With r²SCAN+rVV10, we obtain for LaYGeSe (R3m) a mean La Bader volume of 23.2 Å³, a mean Y Bader volume of 16.6 Å³, a mean Ge Bader volume of 35.1 Å³ and a mean Se Bader volume of 34.1 Å³.
With r2SCAN, we obtain for TaFeIr2 (P4/mmm) a mean Ta Bader volume of 11.7 Å³, a mean Fe Bader volume of 10.4 Å³ and a mean Ir Bader volume of 17.8 Å³.
With r²SCAN+U, we obtain for Ba2CoTeO6 (Fm-3m) a mean Ba Bader volume of 21.2 Å³, a mean Co Bader volume of 9.2 Å³, a mean Te Bader volume of 8.3 Å³ and a mean O Bader volume of 12.6 Å³.
With r2SCAN, we obtain for K2SiTe3O12 (R-3m) a mean K Bader volume of 21.2 Å³, a mean Si Bader volume of 2.5 Å³, a mean Te Bader volume of 8.3 Å³ and a mean O Bader volume of 14.0 Å³.
Calculations on CoV2S4 (C2/m) with r2SCAN yield a mean Co Bader volume of 10.4 Å³, a mean V Bader volume of 9.3 Å³ and a mean S Bader volume of 21.1 Å³.
With r2SCAN, we obtain for Co13Ni3 (Amm2) a mean Co Bader volume of 10.6 Å³ and a mean Ni Bader volume of 10.8 Å³.
Calculations on CsLuCr2O8 (P-3m1) with r2SCAN yield a mean Cs Bader volume of 35.6 Å³, a mean Lu Bader volume of 12.0 Å³, a mean Cr Bader volume of 7.4 Å³ and a mean O Bader volume of 18.5 Å³.
With r²SCAN+rVV10, we obtain for PbHgBr2 (R-3m) a mean Pb Bader volume of 25.1 Å³, a mean Hg Bader volume of 46.1 Å³ and a mean Br Bader volume of 37.5 Å³.
With r²SCAN+rVV10, we obtain for C10H10AuN2S8 (P-1) a mean N Bader volume of 17.7 Å³, a mean H Bader volume of 6.6 Å³, a mean Au Bader volume of 21.1 Å³, a mean C Bader volume of 9.1 Å³ and a mean S Bader volume of 23.7 Å³.
With r2SCAN, we obtain for La2AgZn2 (C2/m) a mean La Bader volume of 26.3 Å³, a mean Ag Bader volume of 25.0 Å³ and a mean Zn Bader volume of 23.6 Å³.
With r2SCAN, we obtain for BaRuF6 (P-1) a mean Ba Bader volume of 23.0 Å³, a mean Ru Bader volume of 10.4 Å³ and a mean F Bader volume of 13.4 Å³.
With r²SCAN+rVV10, we obtain for RaAgAmSe3 (Cmcm) a mean Ag Bader volume of 20.4 Å³, a mean Ra Bader volume of 30.8 Å³, a mean Am Bader volume of 20.9 Å³ and a mean Se Bader volume of 32.5 Å³.
Calculations on Mg5Au2Ga (Pbam) with r2SCAN yield a mean Mg Bader volume of 6.6 Å³, a mean Au Bader volume of 39.8 Å³ and a mean Ga Bader volume of 35.6 Å³.
With r2SCAN, we obtain for V2CuAl (I4/mmm) a mean V Bader volume of 12.2 Å³, a mean Cu Bader volume of 17.5 Å³ and a mean Al Bader volume of 11.8 Å³.
Calculations on RbCeNiS3 (Cmcm) with r²SCAN+rVV10 yield a mean Rb Bader volume of 27.0 Å³, a mean Ce Bader volume of 18.4 Å³, a mean Ni Bader volume of 13.2 Å³ and a mean S Bader volume of 29.9 Å³.
Calculations on Sc4CoNi2Cu (R-3m) with r2SCAN yield a mean Sc Bader volume of 11.0 Å³, a mean Co Bader volume of 20.6 Å³, a mean Ni Bader volume of 21.3 Å³ and a mean Cu Bader volume of 20.5 Å³.
Calculations on cubic Ni3B7O13Cl with r²SCAN+U yield a mean Ni Bader volume of 10.6 Å³, a mean B Bader volume of 1.1 Å³, a mean O Bader volume of 11.3 Å³ and a mean Cl Bader volume of 28.4 Å³.
Calculations on CaNi2Al9 (P6/mmm) with r2SCAN yield a mean Ca Bader volume of 16.2 Å³, a mean Ni Bader volume of 32.1 Å³ and a mean Al Bader volume of 13.9 Å³.
Calculations on CrFe2Rh5 (Pbam) with r2SCAN yield a mean Cr Bader volume of 10.0 Å³, a mean Fe Bader volume of 10.3 Å³ and a mean Rh Bader volume of 15.4 Å³.
Calculations on Mg6NiAg2 (P-62m) with r2SCAN yield a mean Mg Bader volume of 7.5 Å³, a mean Ni Bader volume of 41.5 Å³ and a mean Ag Bader volume of 40.1 Å³.
With r2SCAN, we obtain for Ta3Ru2Pt (Cmmm) a mean Ta Bader volume of 13.5 Å³, a mean Ru Bader volume of 17.5 Å³ and a mean Pt Bader volume of 20.0 Å³.
Calculations on rhombohedral La2NiMnO6 (R-3) with r²SCAN+U yield a mean La Bader volume of 17.2 Å³, a mean Ni Bader volume of 8.0 Å³, a mean Mn Bader volume of 6.5 Å³ and a mean O Bader volume of 11.3 Å³.
With r2SCAN, we obtain for Mg4RhPd2 (Cmmm) a mean Mg Bader volume of 6.5 Å³, a mean Rh Bader volume of 32.3 Å³ and a mean Pd Bader volume of 31.7 Å³.
With r2SCAN, we obtain for CrOSe (C2/m) a mean Cr Bader volume of 9.2 Å³, a mean O Bader volume of 11.9 Å³ and a mean Se Bader volume of 25.6 Å³.
Calculations on Heusler Co2TiSn (Fm-3m) with r2SCAN yield a mean Co Bader volume of 14.1 Å³, a mean Ti Bader volume of 9.8 Å³ and a mean Sn Bader volume of 17.6 Å³.
Calculations on Na3Y3PuSe8 (R-3m) with r²SCAN+rVV10 yield a mean Na Bader volume of 9.5 Å³, a mean Y Bader volume of 15.1 Å³, a mean Pu Bader volume of 19.8 Å³ and a mean Se Bader volume of 38.3 Å³.
With r2SCAN, we obtain for Ta3Mo5 (Immm) a mean Ta Bader volume of 15.4 Å³ and a mean Mo Bader volume of 17.0 Å³.
With r2SCAN, we obtain for EuPdSb (Pnma) a mean Eu Bader volume of 20.0 Å³, a mean Pd Bader volume of 23.0 Å³ and a mean Sb Bader volume of 28.4 Å³.
With r2SCAN, we obtain for MgAu6Sb (P4/mmm) a mean Mg Bader volume of 5.5 Å³, a mean Au Bader volume of 20.4 Å³ and a mean Sb Bader volume of 20.1 Å³.
With r2SCAN, we obtain for BaCa2LaRh (P4/mmm) a mean Ba Bader volume of 44.0 Å³, a mean Ca Bader volume of 21.2 Å³, a mean La Bader volume of 40.9 Å³ and a mean Rh Bader volume of 57.0 Å³.
Calculations on AcInIO6 (P312) with r2SCAN yield a mean In Bader volume of 11.8 Å³, a mean Ac Bader volume of 23.3 Å³, a mean I Bader volume of 11.0 Å³ and a mean O Bader volume of 15.7 Å³.
With r2SCAN, we obtain for YNi2Sb2 (P4/nmm) a mean Y Bader volume of 16.6 Å³, a mean Ni Bader volume of 15.4 Å³ and a mean Sb Bader volume of 24.3 Å³.